Computed values

orthorhombic GeSi7C7Sn (Pmm2, No. 25), neutral C self-interstitial (C_i), 32-atom simulation cell
functional: BLYP
mean density of states in a window of roughly ±0.4 eV centred on E_F: 0.197 states/eV per atom

tetragonal PdTi2Ge2 (P4/mbm, No. 127), Pb-for-Ge substitution (Pb_Ge), 25% Pb substitution
functional: MGGAC
mean density of states in a window of roughly ±0.4 eV centred on E_F: 0.747 states/eV per atom